Pd (Fm-3m), interstitial Br, most stable site, Br next to 6 Pd
functional: r2SCAN
remark: run without spin, though r2SCAN would give the crystal moments
minimum Br-Pd distance: 2.31 Å
Br offset from the nearest ideal Pd position: 1.96 Å